Computed values

Crystal; Case; Method; Remark; Result
amorphous In-Ga-Zn oxide (In:Ga:Zn = 1:3:2); "Zn atom (with a share of the trapped electrons; neighbours O at 1.96, 2.00 and 2.04 Å; nearest metal Ga at 2.46 Å; 1.52 Å from the defect) at an O vacancy (charge 0; the missing O was bonded to 1 In, 1 Ga and 2 Zn; nearest metals Ga at 1.5 Å, Zn at 1.5 Å, Zn at 2.3 Å, In at 2.7 Å and Ga at 3.4 Å)"; LAK on r2SCAN geometries; "such values missed their lab check; a learned potential made the glass; the sign means little, as η is near 1"; "⁶⁷Zn NMR quadrupolar coupling parameter C_Q -13.3 MHz; quadrupolar asymmetry parameter ηQ 0.94"
amorphous InGaZnO4; "Zn atom (neighbours O at 1.99, 1.99 and 2.00 Å; H at 1.59 Å; nearest metal Zn at 2.69 Å; 1.59 Å from the defect) at an O vacancy holding two H (charge 0; as two H on metals; the missing O was bonded to 1 Ga and 3 Zn; nearest metals Zn at 1.7 Å, Zn at 1.9 Å, Zn at 2.5 Å, Ga at 3.1 Å and In at 3.4 Å)"; LAK on r2SCAN geometries; "such values missed their lab check; a learned potential made the glass"; "⁶⁷Zn NMR quadrupolar coupling parameter C_Q -20.0 MHz; quadrupolar asymmetry parameter ηQ 0.29"
a-In–Ga–Zn–O with cation ratio In:Ga:Zn = 3:1:2; "Zn atom (bonded to 4 O; 3.58 Å from the defect) at interstitial H (charge +1; as a hydroxyl; nearest metals Zn at 2.3 Å, Zn at 2.4 Å, In at 2.6 Å, In at 2.6 Å and In at 2.8 Å)"; LAK on r2SCAN geometries; "such values missed their lab check; a learned potential made the glass"; ⁶⁷Zn NMR quadrupolar coupling parameter C_Q -14.6 MHz
amorphous Ga-Zn oxide (Ga:Zn = 1:5); "Zn atom (bonded to 4 O; 2.60 Å from the defect) at interstitial H (charge +1; as a hydroxyl; nearest metals Zn at 2.6 Å, Zn at 2.7 Å, Zn at 2.8 Å, Zn at 3.0 Å and Zn at 3.0 Å)"; HSE06 on r2SCAN geometries; "such values missed their lab check; a learned potential made the glass; includes a lasting rearrangement of the glass"; ⁶⁷Zn NMR quadrupolar coupling parameter C_Q -23.5 MHz